DFT results

We ran DFT (LDA) on wurtzite SiC (-1.5% uniaxial strain along [0001], other dimensions held) and found that its hole mass (harmonic mean over directions) is 0.637 m_e, its energy relative to the unstrained cell is 4.166 meV/atom and its uniaxial stress, positive in tension is -8.908 GPa. In the lab, unstrained SiC (α, hexagonal, P63mc) shows a hole mass of 1 m_e.
When NbHfPb2O6 in Pmm2, No. 25 is calculated with revTPSS, the density of states within about 0.2 eV of the Fermi level is 0.350 states/eV per atom.
When beta-Sn3N4 is calculated with SevenNet-l3i5+D3(BJ) (machine-learned potential), the lowest optical phonon at the zone centre (negative if imaginary) is 57.34 cm⁻¹.
We ran PET-OMat-S (machine-learned potential) on Ga2In2Sb3P in R3m, No. 160 (+2% biaxial strain in the (0001) plane) and found that its energy relative to the unstrained cell is 6.489 meV/atom and its mean in-plane stress, positive in tension is 1.666 GPa.
We ran DFT-PBEsol on BaSrZr2S6 in P-6m2 and found that its volume is 24.0 Å³/atom.
We ran DFT-r2SCAN on B2 TaRu in Pm-3m (remark: doubtful: the cell is unstable against strain in DFT) and found that its elastic constant C11 is 116.7 GPa, its elastic constant C12 is 346.8 GPa and its elastic constant C44 is 87.32 GPa.
We ran DFT-PBEsol on Pt6GeSi2 in P31m (+1.5% biaxial strain in the (0001) plane) and found that its lattice constant a is 6.697 Å.
We ran DFT-PBEsol on NiPtTi2Si2 in P21/m, No. 11 (+1.12% shear strain between [100] and [010]) and found that its energy relative to the unstrained cell is 0.703 meV/atom and its shear stress is 1.460 GPa.
When TaTiBa2O6 in P4/mmm, No. 123 is calculated with DFT (LDA), the magnetic moment is 0.00 μB/atom.
We ran DFT-r2SCAN on InScGa2O6 in R3, No. 146 (-1% biaxial strain in the (0001) plane) and found that its volume is 10.8 Å³/atom.
When TaLu2Mg in Fm-3m, No. 225 is calculated with vdW-DF-cx, the density of states within about 0.2 eV of the Fermi level is 2.030 states/eV per atom and the mean Fermi velocity is 1.885 10⁵ m/s.
When InLiO in P4/mmm is calculated with DFT-PBEsol, the volume is 13.2 Å³/atom.
We ran DFT-PBEsol on AlIn4P5 in Cm, No. 8 (-2.25% uniaxial strain along [010]) and found that its longest distance from P to its first shell of neighbours is 2.553 Å and its mean transverse strain is 0.628 %.
When HgBe7Te8 in Pm is calculated with SevenNet-0 (machine-learned potential), the shear modulus (Hill average) is 16.03 GPa, the Young's modulus (Hill average) is 43.63 GPa, the Poisson's ratio (Hill average) is 0.361, the longitudinal speed of sound in a polycrystal is 3.655 km/s, the transverse speed of sound in a polycrystal is 1.704 km/s and the elastic Debye temperature is 197.6 K.
We ran DFT-PBE on wurtzite GaN and found that its static dielectric constant is 10.8. Experiment gives it a static permittivity of 9 (300 K).
We ran SevenNet-l3i5 (machine-learned potential) on Al4PbBaTe8 in P422, No. 89 (-3% biaxial strain in the (001) plane) and found that its volume is 33.3 Å³/atom.